DFT results

[rVV10] trigonal NbSnS₃Se (P3m1, trigonal), bismuth substitutional on tin (next to 6 S), 1 out of 6: electronic DOS in a window of about ±0.4 eV centered on the Fermi energy = 0.471 states/eV per atom